crystal & symmetry & case & method & remark & result \\
\hline
β-Si3N4(0001) with 6.0 OH and 6.0 NH per nm² & - & N atom (in C11H24N3Zr; bonded to 2 C and Zr; N-C 1.45 Å, N-Zr 2.06 Å) of reacted ZrCp(NMe2)3 (turned into C11H24N3Zr (with H from the slab, on O)), coverage 0.67 per nm² & PBEsol ΔSCF on r²SCAN+rVV10 geometries & not checked against measurements; the surface is metastable, as it has a lower form; other products may be lower & N 1s core-level binding-energy shift relative to N bonded to 2 C and Zr in gaseous ZrCp(NMe2)3, averaged over 3 such atoms 0.03 eV \\
monoclinic ZrO₂ & - & Sn atom occupying a Zr lattice site, overall spin moment 0 μB when the defect charge is 0, 1 μB when it is -1 & HSE06 & one charge is never the lowest (negative U) & acceptor level (0/-) above Ev 4.63 eV; acceptor level (0/-) below Ec 0.66 eV \\
Si-site Pt complexed with H in the vicinity of the Si(001)–Si₃N₄ interface & - & 3.9 angstroms inside the silicon from interface 1 & r2SCAN & one site in one model; this method missed its lab check & Pt-H bond length, charge state -1 1.627 angstrom; harmonic Pt-H stretch frequency at charge -1 1916 cm-1; anharmonically corrected Pt-H stretching frequency, q = -1 1813 cm-1; harmonic ν(Pt-D) at q = -1 1359 cm-1; Pt-D local vibrational mode (LVM) frequency with anharmonic correction, charge state -1 1307 cm-1 \\
sapphire (Al₂O₃) & - & N atom occupying an O lattice site neighboring a missing O atom, net magnetization 1 μB (q = +2), 0 μB (q = +1), metastable geometry for q = +1 & r²SCAN + one-dimensional multiphonon theory with HSE06 coupling & depends on where the coupling is taken; such values missed their lab check badly, and real capture can be far faster & hole capture cross section by direct multiphonon emission at 300 K for the defect in charge state +1 8.6e-18 cm² \\
Ge in place of one Co atom 3.8 Å below the Co/Si-terminated CoSi2(110) surface & - & - & RPBE on rescaled rev-vdW-DF2 geometries & the same calculation in rev-vdW-DF2 missed its lab check on pure metals & energy to replace one cobalt atom with germanium, using solid germanium and ferromagnetic solid cobalt as reservoirs 2.42 eV \\
ordered Hf₀.₅Zr₀.₅O₂ & P2₁, #4 & La atom occupying a Zr lattice site, chemically ordered alloy & DD-RSH-CAM & - & magnitude of the La displacement from its lattice site for defect charge +1 0.09 angstrom \\
ZnSe & F4̄3m, #216 & nitrogen on the selenium sublattice at the Se-core 30° Shockley partial dislocation, b = 1/6⟨112⟩, ξ ∥ ⟨110⟩, slip plane (111), lowest-energy core configuration found, one defect every 16.0 Å along the line & r2SCAN & - & shortest interatomic distance to N at the core in charge state +1 1.94 angstrom; Löwdin Q(N), core site, charge state +1 -1.63 e; core-centre distance of the minimum-energy site, charge +1 3.8 angstrom; percentage excess in Voronoi volume, in the pristine core, at its preferred site in charge state +1 -2.4 % \\
tetragonal (P42/nmc) ZrO2 with Si on 6.25% of the cation sites and Sn on 6.25% of the cation sites & - & stress-free, one quasi-random Zr28Si2Sn2O64 cell & r2SCAN & the same calculation in r2SCAN+rVV10 missed its lab check; the monoclinic phase is strongly distorted; a more distorted form of the stress-free monoclinic phase is lower & ΔE relative to the monoclinic phase -24.7 meV per formula unit \\
the reaction AlH(iPr-amd)* → Al(iPr-amd)* + H* on Al/Cu-terminated η2-CuAl(001) (axes b < c < a) & - & iPr-amd: N,N'-diisopropylacetamidinate & harmonic transition-state theory on optB88-vdW//rev-vdW-DF2 & the same calculation in rev-vdW-DF2 missed its lab check on barriers; the barrier may be far too high, as the path may not begin at the reactant's lowest pose & lg(k_fwd/s⁻¹) at 200 °C 4.1; lg(k_fwd/s⁻¹) at 300 °C 6.2; lg(k_fwd/s⁻¹) at 400 °C 7.7; log10(k_rev/s⁻¹) at 300 °C, per site at unit coverages 10.9 \\
outward F migration at the mixed Ru/Si termination of CsCl-type RuSi(110) & - & fluorine at 1.4 atoms/nm², resurfacing from the most favorable site at most 2.15 Å deep to the most favorable surface site & r²SCAN+rVV10 + harmonic transition-state theory on rescaled rev-vdW-DF2 geometries and vibrations & not checked against measurements; the shallow and deep sites lie at nearly one depth; a host atom moved far off its site; metastable, as a structure with a displaced host atom lies lower; rough, as the saddle is mainly a motion of other atoms; the saddle leads to a state with a displaced host atom & log₁₀[k(200 °C)/s⁻¹] 12.4; log₁₀[k(300 °C)/s⁻¹] 12.5; log₁₀[k(400 °C)/s⁻¹] 12.6 \\
a-InZnO (In:Zn = 1:2) & - & Zn atom (neighbours O at 1.88, 1.96 and 2.02 Å; H at 1.68 Å; nearest metal Zn at 2.72 Å; 1.68 Å from the defect) at an O vacancy holding two H (charge +2; as one H on metal and a hydroxyl; the missing O was bonded to 1 In and 3 Zn; nearest metals Zn at 1.7 Å, In at 1.9 Å, Zn at 2.2 Å, Zn at 2.7 Å and In at 3.3 Å) & r2SCAN & such values missed their lab check; a learned potential made the glass & ⁶⁷Zn quadrupolar coupling constant C_Q -23.2 MHz; asymmetry parameter of the nuclear quadrupole interaction 0.44 \\
4H-SiC(0001), with one OH on each top Si atom & - & W atom (in F5W; bonded to 5 F, and to O of the surface) of the adsorbed product of the step O-H* + WF6 → O-WF5* + HF, coverage 1.02 per nm² & r²SCAN on r²SCAN+rVV10 geometries & an idealized termination; the product may have lower forms & ground-state Bader charge of W 3.37 e \\
polar orthorhombic (Pca21) Hf0.5Zr0.5O2 with Ge on 3.12% of the cation sites and Ti on 3.12% of the cation sites & - & stress-free, one quasi-random Hf15Zr15GeTiO64 cell, uniform polarization reversal with oxygen crossing the cation planes, through Pbcm & r2SCAN & not checked against measurements & ferroelectric switching energy barrier 161.1 meV per formula unit; end-point energy difference of the switching path (final minus initial) at fixed dopant arrangement 0.3 meV per formula unit; spontaneous polarization Ps (half the switched charge along c) 74.6 μC/cm2 \\
InGaZnO₄ (amorphous, surface OH: 6.9 nm⁻²) & - & band of the symmetric C-H stretch of CH3 bonded to C (2 modes per cell) at the reacting site after the step O-AlMe(OiPr)* + H2O → O-Al(OH)(OiPr)* + CH4 (earlier: AlMe2(OiPr) monomer binds at O-H and loses Me as CH4), 1.2 nm² surface cell & PBEsol & not checked against measurements; one small patch, and a learned potential made the glass; the product may have lower forms; rough, from few k-points & per-cell infrared absorption intensity summed over x and y in the surface plane 17 km/mol \\
HfO2 & Pca21 & Si on Hf's site, net spin 1 μB at charge +1 and 0 μB at charge 0 & DD-r²SCAN & from an extrapolated curve; such values missed their lab check & E(q = +1, Req of q = 0) − E(q = +1, Req of q = +1) 1.68 eV; Huang–Rhys factor S for relaxation in charge state +1 from the geometry of charge state 0 49 \\
amorphous Y2O3 & - & one triplet O2 molecule, at one cell's bottleneck, centred 1.6 Å from the nearest atom of the undisturbed glass, closest contact O to O 2.18 Å & r²SCAN on r²SCAN+rVV10 geometries & not checked against measurements; a learned potential made the glass; bonds of the glass change; the search can miss sites where the gas takes an electron or reacts; for the intact gas, which may also react with the glass; the gas reacts beyond the saddle; counted from a lower form of the glass; the gas is partly an ion, which semilocal DFT favours; some of the gas's spin passes to the glass; one of the path's saddles is unconfirmed, so the barrier may be too low; a lower path may be missing & permeation barrier (highest point on the lowest-barrier path through the glass, relative to the free gas) 2.82 eV; activation energy for diffusion, from the most stable site to the top of the easiest path through the glass 2.10 eV \\
wurtzite ZnO & P63mc & N on O's site next to Na on Zn's site, charge +4, C1 symmetry, local vibrational mode: the highest of 5 found about its light atoms, mainly a stretch of O-N & PBEsol at r²SCAN's lattice & its lab check passed, but had no case like this; further local modes may be missing & mode frequency (harmonic) 1332 cm-1 \\
amorphous In-Ga-Zn oxide (In:Ga:Zn = 2:1:3) & - & Zn atom (bonded to 4 O; 3.84 Å from the defect) at an O vacancy holding one H (charge -1; as H on metal; the missing O was bonded to 3 In and 1 Zn; nearest metals In at 2.0 Å, Zn at 2.4 Å, In at 2.4 Å, In at 2.5 Å and Zn at 2.9 Å) & LAK on r²SCAN geometries & such values missed their lab check; a learned potential made the glass; metals trap two of the electrons, and in HSE06 such forms are almost never as stable as charge +1; includes a lasting rearrangement of the glass & ⁶⁷Zn quadrupolar coupling constant C_Q 46.3 MHz \\
(CH3)3CNH2 adsorbed on Ir(111) precovered with 2.9 PF3 per nm² & - & 1.03 nm² cell & RPBE//rev-vdW-DF2 & the same calculation in rev-vdW-DF2 missed its lab check on clean surfaces & E_ads (negative if bound) -0.33 eV; ΔE_ads relative to the clean surface (positive = weaker adsorption) 0.10 eV \\
AlP (space group F-43m) doped with Si to 1.5×10²¹ cm⁻³ (6.25% substitution of Al) & - & regularly spaced neutral dopants, constrained to the pristine r2SCAN cell, no SO coupling & HSE06 on r²SCAN geometries & this method missed its lab check & EF − EV 2.707 eV; m*e,opt 0.464 m_0; unscreened plasma energy ħω_p 2.13 eV \\
the reaction Zn(C2H5)(acac)* → Zn(C2H5)* + acac* on Pt(111) & - & acac: acetylacetonate & r²SCAN+rVV10//rev-vdW-DF2 & the same calculation in rev-vdW-DF2 missed its lab check; a bond is so stretched that an adsorbate may be little more than its pieces; a pose with a barely broken bond is lower & activation energy from the adsorbed reactant 0.91 eV \\
gaseous FeCp(CO) & - & name: carbonyl(cyclopentadienyl)iron & CCSD(T)//ωB97X-D3(BJ) & not checked against measurements & IP_vert 7.42 eV; vertical electron affinity EA_v 0.45 eV; electron affinity E(optimized neutral) − E(optimized anion) 0.76 eV; anion VDE 0.93 eV \\
second transition state in the aqueous cleavage of the Si-O bond of Si(OH)3-OAs(OH)2 (a cluster model of arsenic-doped oxide) by HF with HCl & - & 3 further explicit waters, etchant at 1 mol/L, its parts already together, associative path; at this point: H transfer & B3LYP-D4/C-PCM & - & Si–O distance to the leaving group 1.704 angstrom; magnitude of the imaginary vibrational frequency 460 cm-1 \\
V_SiH_4 complex near the SiO₂/Si₀.₇₅Ge₀.₂₅(001) interface with the Si₀.₇₅Ge₀.₂₅ strained to Si & - & z = 3.5 Å into Si₀.₇₅Ge₀.₂₅, with z = 0 at interface 1 & r2SCAN & one site in one model; a nearby site is lower; a lower state of another sort isn't counted; includes a wider rearrangement of the stack; not checked against measurements & binding energy (positive if bound) relative to 4 separate atoms of interstitial H 8.3 Å into the Si0.75Ge0.25 (Fermi level at the VBM of Si0.75Ge0.25) 7.87 eV; binding energy (positive if bound) relative to 4 separate atoms of interstitial H 8.3 Å into the Si0.75Ge0.25 (Fermi level at mid-gap of Si0.75Ge0.25) 8.66 eV \\
(101) face of α-cristobalite (SiO₂) bearing 4.9 single silanols (≡Si–OH) per square nanometre & - & reaction O-SnBr3* + NH3 → O-SnBr2(NH2)* + HBr (co-reactant's ligand exchange; following O-H* + SnBr4 → O-SnBr3* + HBr; the grafted Sn is bonded to one O of the surface), cell area 1.63 nm² & transition-state theory on HSE06-D3(BJ)//r²SCAN+rVV10 with a ωB97M-V cluster correction & r2SCAN+rVV10 missed its lab check on barriers; the products lie above the transition state & lg(r/s⁻¹) per vacant site for reaction from the gas phase at 300 °C and 1 Torr -1.8; lg(r/s⁻¹) per vacant site for reaction from the gas phase at 400 °C and 1 Torr -1.4; log10 k for the surface reaction of the adsorbed reactant (k in s⁻¹, 100 °C) -6.7; log10 k for the surface reaction of the adsorbed reactant (k in s⁻¹, 200 °C) -2.7; log10 k for the surface reaction of the adsorbed reactant (k in s⁻¹, 300 °C) 0.0; log10 k for the surface reaction of the adsorbed reactant (k in s⁻¹, 400 °C) 1.8 \\
amorphous phase of Nb₂O₅ & - & reaction Nb-O + HCl → Nb-Cl + H-O of one molecule with one Nb-O bond, single reaction site picked for a low TS: breaking bond 2.09 Å, first shell of attacked Nb 5 O, first shell of leaving O 2 Nb, angle at leaving atom 127° & r²SCAN+rVV10 & this method missed its lab check on reaction energies; a learned potential made the glass; other bonds change too; the search is unsure in glasses with a metal; the molecule falls apart with no barrier; the attacked bond doesn't fully break & reaction free energy ΔG (T = 25 °C, p = 1 bar for each gas) -0.62 eV; reaction free energy ΔG (T = 400 °C, p = 1 bar for each gas) -0.04 eV; reaction free energy ΔG (T = 900 °C, p = 1 bar for each gas) 0.70 eV \\
fluorinated bixbyite In2O3(111), with 3.4 F per nm² & - & reaction In(OiPr)* + 2 F* → In vacancy + InF2(OiPr)(g) at a top In atom (originally bonded to 3 O and 3 F), 1.78 nm² cell & RPBE//r²SCAN+rVV10 & not checked against measurements & etch product desorption energy 3.74 eV \\
tetragonal TiPbO₃ & - & vanadium atom occupying a Ti lattice site & HSE06 & this method missed its lab check on levels & full width at half maximum of the emission band at 300 K for electron capture at charge +1 0.68 eV \\
AlN & - & Be atom occupying an Al lattice site neighboring an Y atom occupying an Al lattice site, charge 0, spin 1/2, about C1 symmetry, nucleus: Al with 4 N at 1.88 to 1.90 Å, 4.37 Å from the atom with the most spin & r²SCAN on HSE06 geometries & the isotropic part lacks core polarization & isotropic hyperfine parameter a for ²⁷Al 16.2 MHz; ²⁷Al anisotropic hyperfine constant b (A∥ = a + 2b) 4.11 MHz \\
Si₄₀C₄₄H₆₀ model of a-SiC:H at 42 at% H & - & reaction Si-CH3 + H2S → Si-SH + CH4 of one molecule with one Si-CH3 bond, at one 1.89 Å Si–C bond chosen for a low-energy product, with the attacked Si bonded to 4 C and the leaving C bonded to 3 H and 1 Si at 104°, 109° and 122° to the bond & rev-vdW-DF2 on r²SCAN+rVV10 geometries & not checked against measurements; the glass is a bond-switching model & relative energy ΔE of the reactant complex (free gas + empty glass = 0) 0.01 eV \\
aqueous cleavage of the Ge-O bond of Ge(GeH3)3-OH (a cluster model of germanium) by acid hydrolysis with H3O⁺ & - & associative pathway, 3 additional explicit waters, etchant concentration 1 mol/L & r²SCAN-D4/SMD//B3LYP-D4 & this method missed its lab check; the change with temperature is unreliable; the vibrations don't confirm a saddle & log10 of the per-bond transition state theory rate in s⁻¹ at 80 °C in 1 M etchant 6.7; log10 of the per-bond transition state theory rate in s⁻¹ at 160 °C in 1 M etchant 6.0 \\
gaseous InMe2(NHMe) & - & name: dimethyl(methylamido)indium & binary-encounter-Bethe (BEB) theory on G0W0 levels//ωB97X-D3(BJ) & not checked against measurements & σ_ion (total, electron impact, 70 eV) 17.3 Å²; σ_ion (total, electron impact, 100 eV) 16.8 Å²; σ_ion (total, electron impact, 200 eV) 13.5 Å²; σ_ion (total, electron impact, 500 eV) 8.02 Å²; σ_ion (total, electron impact, 1000 eV) 4.91 Å² \\